Calculated properties

At the r²SCAN level, orthorhombic BaY2ZnO5 (Pnma) shows an a-axis CTE at 300 K of 12.9 ppm/K, an axial thermal expansivity (1/b)(db/dT) at 300 K of 11.1 ppm/K and an α_c(300 K) of 9.3 ppm/K. According to r²SCAN, orthorhombic NiGe (Pnma) has an a-axis CTE at 300 K of 11.7 ppm/K, an axial thermal expansivity (1/b)(db/dT) at 300 K of 6.5 ppm/K and an α_c(300 K) of 18.2 ppm/K. According to r²SCAN, rhombohedral Ca4IrO6 (R-3c) has an a-axis CTE at 300 K of 11.7 ppm/K, an axial thermal expansivity (1/b)(db/dT) at 300 K of 11.7 ppm/K and an α_c(300 K) of 14.8 ppm/K. At the r²SCAN level, Bi2GeO5 (Cmc21) shows an a-axis CTE at 300 K of 7.6 ppm/K, an axial thermal expansivity (1/b)(db/dT) at 300 K of 11.6 ppm/K and an α_c(300 K) of 11.4 ppm/K.